MACE-MPA-0+D3(BJ) (machine-learned potential) run on NbOI2 (P1), neutral O vacancy, 32-atom cell, from the pure elements finished: formation energy E_f = 4.90 eV
r²SCAN run on trigonal SnGe3(11-20) surface (P3m1), d_slab = 8.3 Å, hydrogen termination finished: ionisation energy = 4.78 eV
HSE run on monoclinic AlGaIn2P4 (Cm) finished: computed max. energy gap near EF = 2.064 eV, computed energy gap between occupied and unoccupied states = 2.064 eV [measured: Al0.25Ga0.25In0.5P (alloy, F-43m): band gap = 2.25 eV (disordered alloy, at direct-indirect crossover composition)]
r²SCAN run on cubic InY3P4 (Pm-3m), neutral antisite Y on the In sublattice (YIn), simulation box of 32 atoms finished: mean outward displacement of first-shell atoms from the defect site = 0.010 angstrom, maximum host-atom displacement Δr_max = 0.010 angstrom
r²SCAN run on Te5Se (C2), Cl substituting for Se, 1 in 6 (remark: doubtful) finished: ΔE_sub = 0.05 eV
GGA-PBE run on trigonal InBSbAs (P3m1) finished: length of lattice vector a = 4.001 angstrom, lattice parameter c = 6.837 angstrom
r²SCAN run on antifluorite Rb2Te (Fm-3m), S-on-Te substitution (STe), 1 in every 8 substituted finished: ΔE_sub = 0.16 eV
HSE06@PBE run on orthorhombic GeSiO4 (C222_1), N-on-O substitution (NO) (site 1 of 2), doped with 12.5% nitrogen (remark: doubtful) finished: computed max. energy gap near EF = 2.929 eV
r²SCAN run on CaF2, (111) thin film, thickness t ≈ 13 Å finished: ionisation energy = 8.48 eV
rev-vdW-DF2 run on monoclinic Sn2CuAg5 (Pm), In-on-Sn substitution (InSn) (site 2 of 2), 1 in every 8 substituted finished: D(E) averaged from about 0.4 eV below to about 0.4 eV above EF = 0.258 states/eV per atom
r²SCAN run on orthorhombic SiSn(100) surface (Imm2), d_slab = 8.4 Å, hydrogen termination finished: centre-to-centre vertical distance between the film's highest and lowest atoms other than hydrogen = 6.539 angstrom, minimum pair distance r_min (H atoms omitted) = 2.343 angstrom
PBE+D3(BJ) run on WMoS4 (Pm), neutral W-on-Mo antisite, 36-atom cell, from the pure elements finished: formation energy E_f = 0.18 eV
PBE0@PBE run on Ge2N2O (Cmc21), (010) surface, 8.7 Å film finished: electron affinity = 4.14 eV
HSE run on GeAsSe, 2D sheet finished: computed max. energy gap near EF = 2.804 eV, computed energy gap between occupied and unoccupied states = 2.804 eV
GGA-PBEsol run on NbZrHfTe6, I-on-Te substitution (ITe) (next to 1 Hf and 2 Zr) in a sheet, 1 in every 18 substituted (remark: doubtful) finished: workfunction = 4.57 eV
GGA-PBE run on rock salt YSb(001) surface (Fm-3m), 15.3 Å thin film (remark: doubtful: it includes the strain energy of another functional's geometry) finished: surface energy per unit area = 0.51 J/m²
r²SCAN run on BePbAsP (R3m) finished: mean atomic volume = 22.4 Å^3/atom
BLYP run on ScAlN2 (I41/amd) finished: computed minimum direct band gap = 1.227 eV
PET-OMat-S (machine-learned potential) run on tetragonal WZr3O8 (P-4m2) finished: Voigt–Reuss–Hill shear modulus = 94.32 GPa, Young's modulus (Voigt–Reuss–Hill average) = 241.7 GPa, C11 = 371.9 GPa, C12 = 207.5 GPa, C13 = 62.66 GPa, C33 = 299.5 GPa
GGA-PBE run on monoclinic AlInO3 (Cm) finished: me* = 0.24 m_e
BLYP run on hexagonal diamond Si(10-10) surface, d_slab = 6.6 Å, hydrogen termination (remark: doubtful: it includes the strain energy of another functional's geometry) finished: surface energy referenced to the bulk and molecular H2 = 0.007 J/m²
PBE+D3 run on InGa2N3 (P63mc) finished: computed max. energy gap near EF = 0.482 eV, computed energy gap between occupied and unoccupied states = 0.482 eV
PBE+D3(BJ) run on monoclinic Bi4Sb2Te9 (C2/m) finished: mean atomic volume = 33.0 Å^3/atom
GGA-PBEsol run on cubic CdMg3(111) surface (Pm-3m), 7.6 Å thin film finished: surface energy per unit area = 0.64 J/m²
GGA-PBE run on B2 RhAl (Pm-3m), (110) surface, 12.7 Å film finished: surface energy per unit area = 1.78 J/m²
GGA-PBEsol run on trigonal NbTaVC3 (P3m1), neutral C self-interstitial (C_i), simulation box of 24 atoms finished: D(E) averaged from about 0.4 eV below to about 0.4 eV above EF = 0.397 states/eV per atom
GGA-PBEsol run on bcc Fe(001) surface (Im-3m), 4.2 Å thin film finished: surface energy per unit area = 3.02 J/m² [measured: Fe (δ, Im-3m): mean surface energy = 2.08 J/m² (solid at melting point)]
PBE+D3(BJ) run on Sb4Se3STe2 (Pm) finished: highest zone-center phonon frequency of the computed cell = 225.4 1/cm, energy relative to the composition-weighted average of Sb2Se2Te and Sb2S2Te in their R-3m forms = 0.016 meV per atom
HSE06@PBE run on orthorhombic PbCa2O4(010) surface (Pbam), 9.7 Å thin film finished: electron affinity = 3.27 eV
DFT-LDA run on trigonal MoNbSe3Te (P3m1), Fe-on-Nb substitution (FeNb), 1 in every 4 substituted finished: D(E) averaged from about 0.4 eV below to about 0.4 eV above EF = 0.280 states/eV per atom
r²SCAN run on monoclinic Zn3Cd4MgO8 (Pm), Ga-on-Cd substitution (GaCd) (site 2 of 4), doped with 25% gallium finished: length of lattice vector a = 7.998 angstrom, b = 3.331 angstrom, lattice parameter c = 8.160 angstrom, average nearest-neighbor distance at the 4-coordinate dopant site = 1.914 angstrom, relative variation of the volume per atom = -3.168 %
HSE06@PBE run on HfO2, (001) thin film, t ≈ 8 Å, outermost Hf atoms replaced with W finished: computed E_gap = 1.35 eV